Computed values

Ca2NCl (R-3m) | HSE | computed band gap: 3.5 eV